Simulation summary

trigonal BaSrRu2O6 (space group P3m1) by SevenNet-0 (machine-learned potential) (remark: without LO-TO splitting) => highest Γ-point phonon frequency 651 cm^-1
hexagonal PuIr3B2 (space group P6/mmm), under biaxial strain of +2.4% in the (0001) plane, other dimensions fixed by r²SCAN (remark: doubtful; without LO-TO splitting) => highest Γ-point phonon frequency 628 cm^-1